First-principles data

## β-Si₃N₄, phosphorus atom occupying a silicon lattice site, charge 0, spin 1/2, about C1 symmetry, nucleus: Si with 4 N at 1.73 Å, 4.9 Å from the atom with the most spin
r2SCAN on HSE06 geometries results
remark: this charge is never the stable one; the isotropic part lacks core polarization
²⁹Si isotropic hf coupling (Axx + Ayy + Azz)/3: -38.2 MHz
²⁹Si anisotropic hyperfine parameter b (with A∥ = a + 2b): -1.93 MHz

## fluorosilicate glass (SiOF) with 7% F (modelled as Si36F8O68), reaction Si-O + H2O → Si-OH + H-O of one molecule with one Si-O bond, at one 1.63 Å bond picked as typical, with the attacked Si bonded to 4 O, and the leaving O to 2 Si at an angle of 130° to the bond
transition-state theory on r2SCAN+rVV10 results
remark: not checked against measurements; the glass is a bond-switching model; no tunnelling or back reaction
log₁₀ A (pre-exponential factor A in s⁻¹, with zero-point correction, 900 °C): 13.2